compound & space group & system & theory & remark & result \\
\hline
HfTi3Ga4Sb4 & I4mm, no. 107 & - & r²SCAN & - & minimum optical phonon frequency ω_min at the Γ point (imaginary modes negative) 52.57 cm-1 \\
AgInGeTeS3 & P1 & - & PBEsol & - & average volume per atom 26.1 Å^3/atom \\
TaNb6Ag & Pm-3 & - & r2SCAN+SOC & - & calculated energy band gap 0.00 eV \\
Li2Ni3Si & R-3m, no. 166 & - & PET-OMat-S (machine-learned potential) & - & G_Hill 59.02 GPa; E_Hill 150.8 GPa; single-crystal elastic constant C11 191.7 GPa; single-crystal elastic constant C12 66.61 GPa; single-crystal elastic constant C13 72.45 GPa; single-crystal elastic constant C33 210.2 GPa \\
Cd4Sb3AsBr4 & Cm, no. 8 & - & rVV10 & - & mean Sb–neighbor distance (3 nearest neighbors) 2.835 angstrom; mean As–neighbor distance (3 nearest neighbors) 2.703 angstrom \\
NbNi & P4/mmm, no. 123 & - & r²SCAN & without LO-TO splitting & ω_max(Γ) 239 cm-1 \\
CrFeB8 & P2/m & - & r²SCAN & - & density ρ 4.457 g/cm3; mean NN distance 1.770 angstrom; lattice parameter a 4.611 angstrom; lattice constant b 2.939 angstrom; c lattice constant 5.343 angstrom; lattice parameter β (conventional cell) 90.25 degrees \\
hexagonal-diamond germanium & - & +3% uniaxial strain along [1-100] & PBEsol & - & E_strained − E_unstrained 7.474 meV per atom; axial stress under uniaxial loading (tensile positive) 3.312 GPa \\